According to r2SCAN, a beryllium-for-aluminum substitution paired with a silicon-for-aluminum substitution (Be_Al–Si_Al) in 2H-AlN (charge 0, C1 symmetry) has a mean separation of the defect's silicon atom from 4 neighbouring nitrogen atoms of 1.779 angstrom, a mean separation of the defect's beryllium atom from 3 neighbouring nitrogen atoms of 1.801 angstrom and a total spin moment m_spin of 0 μB.